tetragonal InY$_{2}$Si$_{2}$(211) surface in P4/mbm, #127 was studied in DFT (r2SCAN), where its work function Φ equals 3.85 eV.